harmonic transition-state theory on rev-vdW-DF2 run on dissociation of adsorbed HCl into adsorbed Cl and H on Si-terminated IrSi(011) (lattice axes ordered b < a < c) precovered with 12.7 F per nm², simulation cell of 1.57 nm² in the surface plane (remark: this method missed its lab check on clean surfaces' barriers; the layer has a lower arrangement that the search missed; the surface itself rearranges; counts from the reactant's rearranged layer; the search may have missed a lower arrangement of the layer; may include a further rebuilding of the surface; the layer is metastable; any barrier to entering the layer is left out; only an estimate, as no saddle converged) finished: log10 of the reactive sticking coefficient at 300 °C, neglecting site blocking by the layer = -1.1
PBEsol ΔSCF on r2SCAN geometries run on zinc-blende CdTe (space group F-43m), Hg on Cd's site, charge 0, atom: Te with 3 Cd at 2.84 Å and 1 Hg at 2.85 Å, 2.8 Å from the defect (remark: such values missed their lab check, which had only other elements) finished: Te 3d core-electron binding energy shift (ΔCEBE) relative to the pristine lattice = 0.00 eV
r²SCAN run on O vacancy occupied by one H in amorphous indium–gallium–tin–zinc oxide with In:Ga:Sn:Zn = 2:1:1:2, Ga–H configuration (1.58 Å), 2.82 Å between H and the closest O, charge state q = -1 (remark: a learned potential made the glass; this method's wavenumbers just missed their lab check) finished: highest hydrogen mode frequency, harmonic = 1781 cm-1, Bader charge of the hydrogen atom = -0.45 e
r2SCAN+rVV10 run on clean (111) surface of aluminum, C atom (in C6O5W; bonded to O and W; one of 5 alike) of reacted W(CO)6 (split into C6O5W (on Al) and O (on Al)), surface coverage 0.91 nm⁻² (remark: other products may be lower) finished: d(C–O) = 1.16 angstrom, d(C–W) = 2.02 angstrom, vertical distance above the highest heavy atom of the adsorbate-free surface = 3.4 angstrom
r2SCAN on HSE06 geometries run on HfO2 (space group Pca21), F on O's site next to La on Hf's site, charge +1, spin 1/2, on the O site with 3 Hf at a mean 2.10 Å, about C1 symmetry, nucleus: O with 1 O at 2.07 Å and 4 Hf at 2.19 to 2.33 Å, 2.07 Å from the atom with the most spin (remark: a lower, rearranged state exists; the electron may be partly the host's own) finished: ¹⁷O quadrupole coupling constant = -5.90 MHz, atomic spin population (Voronoi partitioning) = 0.382 electrons
HSE06 ΔSCF on r2SCAN geometries run on amorphous In₂O₃, O atom (neighbours In at 2.10 Å (which has 5 O), In at 2.15 Å (6 O), In at 2.23 Å (6 O); 1.64 Å from the defect) at an O vacancy holding one H (charge +1; as H on metal; the missing O was bonded to 4 In; nearest metals In at 2.3 Å, In at 2.4 Å, In at 2.5 Å, In at 2.5 Å and In at 3.0 Å) (remark: not checked against measurements; a learned potential made the glass; without the cell's charged background, about 0.2 eV higher per unit of positive charge) finished: O 1s core-level shift (CLS) from the mean O binding energy in the pristine film = -0.19 eV
DD-RSH-CAM run on sphalerite zinc telluride, substitutional vanadium impurity at the Zn site (remark: this method missed its lab check) finished: most positive stable charge = 1 e
DD-r2SCAN run on diamond cubic silicon (space group Fd3̄m), N at an interstitial site paired with C at an interstitial site, spin magnetic moments of 1 and 0 μB in charge states 0 and -1, respectively (remark: such values missed their lab check) finished: 0 K emission peak width (FWHM) for capture of a CBM electron by the 0 charge state = 0.13 eV, luminescence band width at 0 K for capture of a hole by the defect with charge -1 = 0.13 eV
transition-state theory with Eckart tunneling on PBE0-D3(BJ)//ωB97X-D3(BJ) run on formation of Mo(CH₂CHCHCH₂)₂(SiH₂Cl)Cl from Mo(CH₂CHCHCH₂)₂ and SiH₂Cl₂ by gas-phase oxidative addition (remark: the same calculation in ωB97M-V missed its lab check on rates; in ωB97M-V at 300 °C it's limited by collisions, so only an upper bound; needs a change of spin, so may be far slower; another path, which needs no crossing of spins, may set the rate; overstated, as the saddle lies below the reactants; may be far slower at low pressure) finished: log₁₀ k_∞ at 100 °C (singlet PES, k_∞ in cm³ molec⁻¹ s⁻¹) = -9.6, log₁₀ k_∞ at 200 °C (singlet PES, k_∞ in cm³ molec⁻¹ s⁻¹) = -9.5, log₁₀ k_∞ at 300 °C (singlet PES, k_∞ in cm³ molec⁻¹ s⁻¹) = -9.5, log₁₀ k_∞ at 400 °C (singlet PES, k_∞ in cm³ molec⁻¹ s⁻¹) = -9.6
r2SCAN+rVV10 on rev-vdW-DF2 geometries run on bare CoSi2(111), ending in a Si-Co-Si trilayer, ordered monolayer of the amine C18H39N (R-NH2 → RNH2*, R = octadecyl) (remark: not checked against measurements; a small difference, which magnifies errors; at one density or more, not every molecule is bonded to the surface) finished: reaction energy per additional molecule as coverage goes from 3.28 to 4.10 nm⁻² (negative if favourable) = -1.7 eV, reaction energy per additional molecule as coverage goes from 4.10 to 5.47 nm⁻² (negative if favourable) = 2.2 eV
transition-state theory on RPBE with r2SCAN+rVV10's prefactor run on Bi monomer at an A step (square microfacet) on Ir(111) (remark: the same calculation in r2SCAN+rVV10 missed its lab check on barriers) finished: terrace site-to-site jump frequency per path at 25 °C = 9.2e+07 s⁻¹, terrace site-to-site jump frequency per path at 100 °C = 6.5e+08 s⁻¹, terrace site-to-site jump frequency per path at 250 °C = 6e+09 s⁻¹, terrace site-to-site jump frequency per path at 400 °C = 2.1e+10 s⁻¹
GGA-PBEsol run on polar orthorhombic (Pca21) ZrO₂, (011) film, 0% biaxial strain, homogeneous switching via Pbcm with O crossing the cation planes (remark: not checked against measurements) finished: activation barrier for ferroelectric switching = 137.8 meV per formula unit, spontaneous polarization P_s (half the switched charge along c) = 66.2 μC/cm²
r²SCAN run on wurtzite ZnO (space group P63mc), N on O's site next to S on O's site, charge +2, C1 symmetry, local vibrational mode: the highest of 4, shared by the defect's S and N (remark: its lab check passed, but had no case like this) finished: wave number within the harmonic approximation = 723 cm-1, localised-mode wavenumber in the harmonic approximation for ¹⁵N rather than ¹⁴N on the defect's N site = 706 cm-1, harmonic vibrational wavenumber after ³²S → ³⁴S isotopic substitution at the S atom of the defect = 717 cm-1
binary-encounter-Bethe (BEB) theory on G0W0 levels//ωB97X-D3(BJ) run on gaseous YF, name: yttrium monofluoride (remark: not checked against measurements) finished: electron-impact TICS at 8 eV = 1.09 Å², electron-impact TICS at 10 eV = 2.36 Å², electron-impact TICS at 12 eV = 3.30 Å², electron-impact TICS at 15 eV = 4.28 Å², electron-impact TICS at 20 eV = 5.53 Å², electron-impact TICS at 30 eV = 6.61 Å²
HSE run on Se_N substitutional at a three-Al-backed N dangling-bond site near the Al₂O₃/Al₀.₂₅Ga₀.₇₅N(0001) interface, in the Al₀.₂₅Ga₀.₇₅N, 1.3 Å away from interface 2 with Al₂O₃, nitrogen face (0001̄) (remark: one site in one model; not checked against measurements) finished: passivation reaction energy (negative if exothermic) exchanging atoms with trigonal Se and N2 molecules (Fermi level at mid-gap of Al0.25Ga0.75N) = -0.33 eV
GGA-PBEsol run on bare α-Al2O3(0001), band of the antisymmetric Al-O stretch of O bonded to three Al and Hf (mixed with the symmetric Hf-O stretch of O bonded to three Al and Hf; Al-O stretch of O bonded to three Al and Hf; the higher in wavenumber of 2 such; one mode per cell) at the reacting site before the step HfCl3* → HfCl2* + Cl* (earlier: HfCl4 dissociates at its bond to Cl), 1.4 nm² cell (remark: such values missed their lab check in r2SCAN+rVV10; other bonds also changed, which the equation doesn't show) finished: wave number (harmonic) = 779 cm-1